## wurtzite AlN (P6_3mc, no. 186), point defect Mo_{Al}, charge -1, spin 2, about C1 symmetry, nucleus: Mo with 4 N at 2.11 to 2.18 Å, part of the defect and with the most spin
r²SCAN on HSE06 geometries results
remark: transition-metal guests' couplings missed their lab check; the orbital term is left out, and may be large
isotropic ⁹⁵Mo hyperfine coupling a: 47.0 MHz
axial ⁹⁵Mo hyperfine coupling b (A∥ = a + 2b): 8.27 MHz